{"compound": "PdP3", "space_group": "Im-3", "system": "As substituting for P, 1 in 24", "method": "SevenNet-0 (machine-learned potential)", "substitution energy [eV]": 0.1}